First-principles data

According to ωB97M-V/SMD//B3LYP-D4, the transition state in the aqueous cleavage of the Ge-H bond of GeH(SiH3)2-H (a cluster model of SiGe) by HF with H3O⁺ (3 further explicit waters, etchant at 1 mol/L, its parts already together, direct path with no adduct; at this point: Ge-F forms, Ge-H breaks and 3 H transfers) has a WBI(Ge–H_leaving) of 0.41, an IAO charge on the central Ge atom of 0.30 e, an IAO charge on the leaving H of -0.16 e and a Wiberg bond index (WBI) for the incipient Ge–F bond of 0.22.